formula  method  remark  reaction energy (each species adsorbed separately) [eV]
the reaction CCHO* → CCO* + H* on Ru(10-11)  RPBE//rev-vdW-DF2  not checked against measurements  -0.58
SiHN(CH3)2(ads) → SiN(CH3)2(ads) + H(ads) on the Mo(110) surface  optB88-vdW//rev-vdW-DF2  not checked against measurements  -0.38